When one Au adatom on the Rh(111) surface biaxially compressed by 3% is calculated with DFT (PBEsol), the closest Rh separation at the diffusion saddle point (lowest-barrier hop) is 2.58 angstrom, the adatom z coordinate at the saddle point of the easiest hop, with the clean surface's topmost atom at z = 0 is 2.19 angstrom, the Bader charge at the saddle point for the most favorable hop is -0.13 e and the Hirshfeld spin moment (absolute value) of the diffusing adatom at the top of the lowest hopping barrier is 0.00 μ_B. We ran r2SCAN+rVV10 on an individual ruthenium adatom on a two-monolayer pseudomorphic rhodium film on Cu(111) (remark: a lower site may have been missed; probably depends on the cell's size; functionals disagree on its spin; the slab's magnetism may be an artefact; the added element's arrangement is assumed) and found that its closest Rh separation at the diffusion saddle point (lowest-barrier hop) is 2.42 angstrom, its adatom z coordinate at the saddle point of the easiest hop, with the clean surface's topmost atom at z = 0 is 1.52 angstrom, its Bader charge at the saddle point for the most favorable hop is 0.28 e and its Hirshfeld spin moment (absolute value) of the diffusing adatom at the top of the lowest hopping barrier is 2.38 μ_B.